Simulation summary

KCN5O2 (Cc) was studied in HSE06, where its avg. distance from K to its 8 NNs equals 3.019 Å.